Simulation summary

formula; space group; case; method; remark; result
WMoSe4; P-6m2; Ni on W's site, in the growth that favours it most; r2SCAN+rVV10 with HSE06 band edges; further charges may be stable; "defect formation energy of the +2 charge state for EF at the valence band edge 2.53 eV; defect formation energy of the +1 charge state for EF at the valence band edge 2.21 eV; defect formation energy of the 0 charge state for EF at the valence band edge 2.41 eV; defect formation energy of the -1 charge state for EF at the valence band edge 3.14 eV"
3C-SiC; F-43m; Ga on Si's site, in the growth that favours it most; r2SCAN with HSE06 band edges; further charges may be stable; defect formation energy of the -1 charge state for EF at the valence band edge 2.87 eV
CdSiAsP; I212121, No. 24; point defect V_Si, at the defect's most favorable μ limit; r2SCAN with HSE06 band edges; further charges may be stable; "defect formation energy of the +2 charge state for EF at the valence band edge 1.09 eV; defect formation energy of the +1 charge state for EF at the valence band edge 1.56 eV; defect formation energy of the 0 charge state for EF at the valence band edge 2.03 eV; defect formation energy of the -1 charge state for EF at the valence band edge 3.65 eV; defect formation energy of the -2 charge state for EF at the valence band edge 4.86 eV; defect formation energy of the -3 charge state for EF at the valence band edge 6.22 eV"
Ba2Hf3O8; C2/m, No. 12; point defect H_i, at the defect's most favorable μ limit; r2SCAN with HSE06 band edges; -; "defect formation energy of the +1 charge state for EF at the valence band edge -2.10 eV; defect formation energy of the -1 charge state for EF at the valence band edge 5.47 eV"